Simulation summary

Within PET-OMAD-S+D3(BJ) (machine-learned potential), the (110) surface plane of HfO2 (No. 29) (film thickness 10.9 Å) is found to have a surface energy of 2.1 J/m2.
Within r2SCAN meta-GGA, a neutral Te-on-W antisite in WMoSe3Te (P-6m2) (48-atom cell) (remark: doubtful: the moment doesn't fit the electron count, so bands are partly filled on this k-mesh) is found to have a net spin moment of the cell of 1.152 μB and a largest spin moment on one atom of 0.490 μB.
Within HSE06 hybrid DFT, the (010) surface plane of Rb2Au2SeTe (No. 38) (film thickness 3.5 Å) (remark: doubtful: the cells may differ in a second way, such as a distortion that only some of them made, so their differences needn't come from the stated change) is found to have an electron affinity of 2.3 eV.
Neutral antisite Ga on the As sublattice (GaAs) (site 2 of 3) in In4Ga2As3Sb3 (No. 6) (periodic cell with 24 atoms) was studied in DFT (PBEsol), where its mean outward shift of the defect site's first shell of neighbours equals -0.055 Å and its largest shift of a host atom equals 0.282 Å.
Within SevenNet-0 (machine-learned potential), ordered PdIn0.75Al0.25 (No. 123) is found to have a formation energy of -0.6 eV/atom.
Within HSE06 hybrid DFT, Pt at the Si position (PtSi) in β-NaFeO2-type MgSiN2 (substituted fraction x = 1/8) is found to have a lattice constant a of 5.361 Å, a lattice constant b of 6.465 Å, a lattice constant c of 5.034 Å, a mean distance from the doped site to its 4 nearest neighbours of 2.009 Å and a change in volume per atom of 3.160 %.
Within r2SCAN meta-GGA, La2Y2PtCu3 (No. 25) is found to have a mean distance from La to its 7 nearest neighbours of 3.054 Å.
A two-dimensional (2D) nanosheet of As (No. 164) (layer number N = 1) was studied in rVV10, where its ionization potential equals 5.4 eV.